Computed values

compound	symmetry	system	functional	remark	formation energy from the elements [eV atom⁻¹]	observed
PbNi$_3$SnS$_2$	R$\bar{3}$m	-	DFT (PBE)	-	-0.3	-
Hf$_2$TaNb$_2$C$_5$	C2/m	-	PET-OMat-S (machine-learned potential)	-	-0.8	-
Tm$_3$Gd$_2$Rh$_4$Pd$_2$	Pbam	-	PBE+U	-	-0.8	-
Nb3Mo3PtAl	R3	-	PW91	-	-0.2	-
aluminium tantalate	C2/m	-	WC	doubtful: it includes the strain energy of another functional's geometry	-3.0	-
TiW	Cmmm	-	MACE-MPA-0 (machine-learned potential)	-	0.0	-
gamma-molybdenum monocarbide	P$\bar{6}$m2	-	SevenNet-l3i5 (machine-learned potential)	-	-0.2	formation enthalpy -8.4 kJ/mol (simple hexagonal, 298 K)
B2 ruthenium aluminide	-	-	PET-OMat-S (machine-learned potential)	-	-0.6	formation enthalpy -120 kJ/mol
InAlAsSb	Pmm2	-	PET-OMat-S (machine-learned potential)	-	-0.2	-
Bi$_2$InGaO$_6$	P$\bar{6}$m2	-	DFT (LDA)	-	-1.5	-
SnZnSe$_2$	P4/mmm	-	rSCAN	doubtful: it includes the strain energy of another functional's geometry	0.0	-
AlInN$_2$	P3m1	-	rSCAN	doubtful: it includes the strain energy of another functional's geometry	-0.7	-
Cu$_2$ZnHfO$_4$	P$\bar{3}$m1	-	DFT (r2SCAN)	doubtful: it includes the strain energy of another functional's geometry	-1.6	-
MnCoN	Pnma	-	DFT (PBEsol)	doubtful	-0.1	-
WMoO$_6$	Imma	-	DFT (LDA)	-	-2.3	-
BC$_2$P	P222$_1$	-	MACE-MPA-0 (machine-learned potential)	-	0.3	-
In$_4$PAs$_3$	P$\bar{4}$3m	-	PET-OMat-S (machine-learned potential)	-	-0.2	-
MnCoTe$_2$	P$\bar{3}$m1	-	RPBE	-	0.0	-
W$_6$C$_5$	C2/m	-	DFT (PBE)	-	0.1	-
CaHgBi	P$\bar{6}$2m	-	MACE-MPA-0 (machine-learned potential)	-	-0.5	-
Zr5SiN8	R-3m	-	PET-OMat-S (machine-learned potential)	-	-1.3	-
BiMn$_3$F$_{12}$	Im$\bar{3}$m	-	PBE+U	-	-2.7	-
MnNi$_2$Sb	P4$_2$/mmc	-	DFT (PBEsol)	not the ground state; doubtful: it includes the strain energy of another functional's geometry	0.1	-
SnSSe	-	sheet	DFT (PBEsol)	doubtful: it includes the strain energy of another functional's geometry	-0.4	-